First-principles data

Al2O3(0001) (α phase, bare surface), band of the torsion of CH3 bonded to Si (mixed with the motion of the slab's own bonds; the higher in wavenumber of 2 such; one mode per cell) at the reacting site after the step SiMe3Cl → SiMe3* + Cl*, cell area 1.4 nm²; r²SCAN+rVV10 (remark: such values missed their lab check in r2SCAN+rVV10; other bonds also changed, which the equation doesn't show; the product may have lower forms; less sure, as it couples to atoms that were held); wave number (harmonic) 402 cm⁻¹; ω_harm (D in place of H) 307 cm⁻¹
β-phase Si3N4 (0001) surface with areal densities of 6.0 OH/nm² and 6.0 NH/nm², band of the O-H stretch of OH bonded to Si (one mode per cell) at the reacting site after the step O-H* + HfCl4 → O-HfCl3* + HCl, cell area 1.5 nm²; rev-vdW-DF2 (remark: such values missed their lab check in r2SCAN+rVV10; the product may have lower forms); wave number (harmonic) 3675 cm⁻¹
wurtzite GaN (space group P63mc), Li on Ga's site next to Si on Ga's site, charge 0, Cs symmetry, local vibrational mode: the 5th highest of 11, mostly of atoms other than the defect's Si and Li, in a phonon gap; DFT-r2SCAN (remark: its lab check passed, but had no case like this); wave number within the harmonic approximation 486 cm⁻¹; ω_harm (defect ²⁸Si → ³⁰Si) 485 cm⁻¹; ω_harm (⁶Li substituted for ⁷Li at the defect Li) 487 cm⁻¹; harmonic LVM frequency for ¹⁵N instead of ¹⁴N at one nitrogen located 1.73 Å from the defect silicon 479 cm⁻¹
zinc-blende GaAs (space group F-43m), Ga on As's site next to O on As's site, charge -1, Cs symmetry, local vibrational mode: the highest of 2 found about its light atoms; RPBE at r²SCAN's lattice; harmonic vibrational frequency (64-site supercell, single k-point) 375 cm⁻¹
bare Ru(0001) surface, band of the umbrella of CH3 bonded to Si (one mode per cell) at the reacting site before the step SiMe3* → SiMe2* + Me* (earlier: SiMe3(NMe2) dissociates at its bond to NMe2), cell area 1.0 nm²; r²SCAN+rVV10 (remark: such values missed their lab check in r2SCAN+rVV10); wave number (harmonic) 1234 cm⁻¹; ω_harm (D in place of H) 966 cm⁻¹
(101)-oriented alpha-cristobalite SiO2 with 4.9 Q3 Si-OH surface sites per nm², band of the wag of CH2 bonded to two C (mixed with the C-C stretch of CH2 bonded to two C; C-C stretch of CH bonded to two C and Ir; the lower in wavenumber of 2 such; one mode per cell) at the reacting site after the step O-H* + Ir(MeCp)(chd) → O-Ir(chd)* + MeCpH (chd = 1,3-cyclohexadiene), cell area 1.6 nm²; r²SCAN+rVV10 (remark: such values missed their lab check in r2SCAN+rVV10; the product may have lower forms); wave number (harmonic) 1282 cm⁻¹
polar orthorhombic hafnia (space group Pca21), Ta–H defect pair (Ta_Hf–H_i), charge -2, C1 symmetry, local vibrational mode: the highest of 3; RPBE at r²SCAN's lattice; wave number within the harmonic approximation 1891 cm⁻¹
clean silicon (111)-2×2 with adatoms, band of the antisymmetric Ge-H stretch of GeH3 bonded to Si (4 modes per cell) at the reacting site after the step Ge2H6(g) → GeH3* + GeH3* (at an adatom and the nearest rest atom (bare Si and bare Si)), cell area 1.5 nm²; DFT-PBEsol (remark: the product may have lower forms); intensity-weighted average harmonic wavenumber 2079 cm⁻¹